{"compound": "Cu6ZnO8", "space_group": "Fm-3m", "method": "N12", "density of states within about 0.4 eV of the Fermi level [states/eV per atom]": 0.476}
{"compound": "Sn4Zn3AgCa2", "space_group": "C222, #21", "system": "Ga(Sn) (site 2 of 3), 1-in-12 replacement", "method": "LDA", "density of states within about 0.4 eV of the Fermi level [states/eV per atom]": 0.259}
{"compound": "CaPd6Cu6", "space_group": "C2/m", "system": "neutral Cu-on-Pd antisite (site 3 of 3), 26-atom cell", "method": "BEEF-vdW", "density of states within about 0.4 eV of the Fermi level [states/eV per atom]": 0.336}
{"compound": "Ta4N5", "space_group": "I4/m, #87", "system": "Se(N) (5-fold site), 1-in-20 replacement", "method": "rMS-RPBEl", "density of states within about 0.4 eV of the Fermi level [states/eV per atom]": 0.199}
{"compound": "BaSi2 (barium silicide)", "space_group": "P6/mmm, #191", "system": "Cu(Si), 1-in-24 replacement", "method": "PBEsol", "density of states within about 0.4 eV of the Fermi level [states/eV per atom]": 0.472}
{"compound": "Cu4CaSi3", "space_group": "P4/mmm, #123", "method": "vdW-DF2", "density of states within about 0.4 eV of the Fermi level [states/eV per atom]": 0.365}
{"compound": "Au4Yb", "space_group": "C2/m, #12", "system": "In(Au), 1-in-24 replacement", "method": "HSE12", "remark": "doubtful", "density of states within about 0.4 eV of the Fermi level [states/eV per atom]": 0.257}
{"compound": "Al4AgCo2", "space_group": "R-3m, #166", "system": "neutral v(Ag), 28-atom simulation cell", "method": "r2SCAN", "density of states within about 0.4 eV of the Fermi level [states/eV per atom]": 0.474, "spin polarisation near the Fermi level [%]": -29.63, "net spin moment of the cell [μB]": 7.54, "largest spin moment on one atom [μB]": 1.107}
{"compound": "Y5Ge3", "space_group": "P63/mcm, #193", "system": "Cr(Ge), 1-in-12 replacement", "method": "HSE06", "density of states within about 0.4 eV of the Fermi level [states/eV per atom]": 0.453, "spin polarisation near the Fermi level [%]": -5.48, "largest spin moment on one atom [μB]": 4.299}
{"compound": "W2N3", "space_group": "Cm", "method": "BEEF-vdW", "remark": "doubtful: the average over energy may be far from the value at the Fermi level itself, and can even change the other way", "density of states within about 0.4 eV of the Fermi level [states/eV per atom]": 0.102}
{"compound": "W4Ta3N7", "space_group": "P-6m2, #187", "method": "LDA", "density of states within about 0.4 eV of the Fermi level [states/eV per atom]": 0.414}
{"compound": "SnTi3H", "space_group": "Pm-3m, #221", "system": "neutral Sn(Ti), 35-atom simulation cell", "method": "r2SCAN+SOC", "density of states within about 0.4 eV of the Fermi level [states/eV per atom]": 0.814}